We ran DFT-r2SCAN on a Ge dangling bond (backed by two Si and one Ge) near the interface of SiO2 on relaxed Si0.25Ge0.75(001) (1.4 Å into the Si0.25Ge0.75 from interface 1, total charge 0, reaction: Ge• + NH3 → Ge-NH2 + H) (remark: one path at one site in one model; the released atom ends up bonded, not free; an end point may not be fully relaxed; the path dips below its start; not checked against measurements) and found that its energy of the initial state relative to the neutral dangling bond alone and NH3 in the gas is 0.15 eV.